{"formula": "trigonal RbGaVF₆", "sg": "P312", "xc": "r2SCAN+U", "formation energy [eV/atom]": -3.0}
{"formula": "triclinic TeSe₃O", "sg": "P1", "xc": "r2SCAN+rVV10", "formation energy [eV/atom]": -0.2}
{"formula": "NH4NiWSe4", "sg": "P1", "xc": "r2SCAN+rVV10", "formation energy [eV/atom]": -0.4}
{"formula": "Cs2SnBr5Cl", "sg": "I4mm", "xc": "r2SCAN+rVV10", "formation energy [eV/atom]": -1.5}
{"formula": "triclinic NiRh₄Ir₇", "sg": "P1̄", "xc": "DFT-r2SCAN", "formation energy [eV/atom]": 0.0}
{"formula": "monoclinic Sr₃Ca₂Pt₂", "sg": "C2/m", "xc": "DFT-r2SCAN", "formation energy [eV/atom]": -0.6}
{"formula": "LiGdNiGe", "sg": "F-43m", "xc": "DFT-r2SCAN", "formation energy [eV/atom]": -0.5}
{"formula": "tetragonal LaNiCuGa₂", "sg": "P4/nmm", "xc": "DFT-r2SCAN", "formation energy [eV/atom]": -0.5}
{"formula": "trigonal Sn₃As₂Se₆", "sg": "P3̄", "xc": "r2SCAN+rVV10", "formation energy [eV/atom]": -0.2}
{"formula": "MgTaF6", "sg": "P-1", "xc": "DFT-r2SCAN", "formation energy [eV/atom]": -3.5}
{"formula": "rhombohedral Zr₂Ni₁₅Zn₂", "sg": "R3̄m", "xc": "DFT-r2SCAN", "formation energy [eV/atom]": -0.2}
{"formula": "triclinic KNb₂Cl₁₁", "sg": "P1̄", "xc": "r2SCAN+rVV10", "formation energy [eV/atom]": -1.7}
{"formula": "hexagonal KCdSeF", "sg": "P6₃mc", "xc": "r2SCAN+rVV10", "formation energy [eV/atom]": -1.8}
{"formula": "CsPtGa", "sg": "Cmme", "xc": "r2SCAN+rVV10", "formation energy [eV/atom]": -0.4}
{"formula": "orthorhombic TiAuB", "sg": "Cmcm", "xc": "DFT-r2SCAN", "formation energy [eV/atom]": -0.7}
{"formula": "monoclinic C₁₇H₁₀N₄O₅", "sg": "C2/c", "xc": "r2SCAN+rVV10", "formation energy [eV/atom]": -0.2}
{"formula": "orthorhombic K₂LiBaBr₅", "sg": "Cmc2₁", "xc": "r2SCAN+rVV10", "formation energy [eV/atom]": -2.1}
{"formula": "Pb2CdO2BrCl", "sg": "Cm", "xc": "r2SCAN+rVV10", "formation energy [eV/atom]": -1.4}
{"formula": "Zr3Co7Ni2", "sg": "R-3m", "xc": "DFT-r2SCAN", "formation energy [eV/atom]": -0.2}
{"formula": "monoclinic Tl₅PaS₅", "sg": "C2/m", "xc": "r2SCAN+rVV10", "formation energy [eV/atom]": -0.8}
{"formula": "EuLuAgTe3", "sg": "Cmcm", "xc": "r2SCAN+rVV10", "formation energy [eV/atom]": -1.3}
{"formula": "NdTmS3", "sg": "P21/m", "xc": "DFT-r2SCAN", "formation energy [eV/atom]": -2.4}
{"formula": "monoclinic Cs₃Pr₂ScSe₆", "sg": "C2/m", "xc": "r2SCAN+rVV10", "formation energy [eV/atom]": -2.0}
{"formula": "tetragonal CaAu₂Al₄Si", "sg": "P4/nmm", "xc": "DFT-r2SCAN", "formation energy [eV/atom]": -0.6}